Simulation summary

crystal  space group  theory  result
Cu1 F6 Tc1 Tl1  P312, no. 149  r²SCAN  μ<sub>0M</sub> 0.22 T
U(P2S6)2  I41/a  r²SCAN+rVV10  μ<sub>0M</sub> 0.057 T
La3CeO6  R-3  r²SCAN+U  μ<sub>0M</sub> 0.064 T
CrNi8Ir2  C2/m  r²SCAN  μ<sub>0M</sub> 0.17 T; spin polarization at the Fermi level -53 %
YAcPuO6  P-31c  r²SCAN+U  μ<sub>0M</sub> 0.16 T
Cl6 In1 Mg1 Ti1  Cc, no. 9  r²SCAN+U+rVV10  μ<sub>0M</sub> 0.048 T
O6 Re1 Sr2 Zn1  P2<sub>1</sub>/c, no. 14  r²SCAN  μ<sub>0M</sub> 0.094 T
CuPt3O6  Cmmm  r²SCAN  μ<sub>0M</sub> 0.091 T; spin polarization at the Fermi level -45 %
Cl6 K1 Na1 Pu1  P-31c, no. 163  r²SCAN+rVV10  μ<sub>0M</sub> 0.17 T
Ag1 F6 K1 Tl1  C2, no. 5  r²SCAN  μ<sub>0M</sub> 0.071 T
Mg1 Np3 O12 Tl2  C2/m, no. 12  r²SCAN  μ<sub>0M</sub> 0.037 T
MnFe6Ge  P-6m2  r²SCAN  μ<sub>0M</sub> 1.24 T; spin polarization at the Fermi level -7 %
Mn3 Si2 Te6  P-31c, no. 163  r²SCAN+rVV10  μ<sub>0M</sub> 0.19 T
CuCr<sub>2</sub>O<sub>7</sub>·2H<sub>2</sub>O  P2<sub>1</sub>/c, no. 14  r²SCAN+U+rVV10  μ<sub>0M</sub> 0.069 T
Al1 Cu1 Ti2  P4/mmm, no. 123  r²SCAN  μ<sub>0M</sub> 0.34 T; spin polarization at the Fermi level 11 %
Ba2 Cu1 N2  I4/mmm, no. 139  r²SCAN  μ<sub>0M</sub> 0.11 T; spin polarization at the Fermi level -100 %
Ba2 Mg1 O6 Ta1  Fm-3m, no. 225  r²SCAN  μ<sub>0M</sub> 0.085 T; spin polarization at the Fermi level -99 %
Ba1 Ca1 Pt1 Sr2  P4/mmm, no. 123  r²SCAN  μ<sub>0M</sub> 0.016 T; spin polarization at the Fermi level -15 %
Ti6BTe2  P-62m  r²SCAN  μ<sub>0M</sub> 0.090 T; spin polarization at the Fermi level 58 %
Co3 Cr1  Pmmn, no. 59  r²SCAN  μ<sub>0M</sub> 0.42 T; spin polarization at the Fermi level -33 %
Cl15 Mn1 Pa6  Fmm2, no. 42  r²SCAN+U+rVV10  μ<sub>0M</sub> 0.036 T
Ca2 Fe4 O12 Sb1 Y1  P-1, no. 2  r²SCAN+U  μ<sub>0M</sub> 0.47 T
N8 Ti7 V1  Fm-3m, no. 225  r²SCAN  μ<sub>0M</sub> 0.088 T; spin polarization at the Fermi level -17 %
Cu1 La3 Ni1  C2/m, no. 12  r²SCAN  μ<sub>0M</sub> 0.068 T; spin polarization at the Fermi level 17 %
Cu1 Hf3 Mn2  P4/mmm, no. 123  r²SCAN  μ<sub>0M</sub> 0.50 T; spin polarization at the Fermi level -36 %
Nb1 Ta2 Ti1  F-43m, no. 216  r²SCAN  μ<sub>0M</sub> 0.20 T; spin polarization at the Fermi level 2 %
Cr5 O9  P-1, no. 2  r²SCAN+U  μ<sub>0M</sub> 1.03 T; spin polarization at the Fermi level 100 %
O6 Rb3 Sr2 U1  C2/m, no. 12  r²SCAN+U  μ<sub>0M</sub> 0.052 T
Co1 Hf2 Ni9  P4/mmm, no. 123  r²SCAN  μ<sub>0M</sub> 0.36 T; spin polarization at the Fermi level -85 %
Co2 Ni3 Rh2  C2/m, no. 12  r²SCAN  μ<sub>0M</sub> 1.13 T; spin polarization at the Fermi level -65 %
Co4 Fe1 Mn5  P4/mmm, no. 123  r²SCAN  μ<sub>0M</sub> 1.78 T; spin polarization at the Fermi level 65 %
Rb3K3FeBr8  C2/m  r²SCAN+U+rVV10  μ<sub>0M</sub> 0.082 T